{"compound": "C16H14Ag2CuN6", "space_group": "C2/c, no. 15", "method": "r2SCAN+rVV10", "effective density of valence states at 300 K [per cm³]": 1.8e+20, "distance to the next valence band of its spin [eV]": 0.54, "distance to the valence top of the other spin [eV]": 0.01}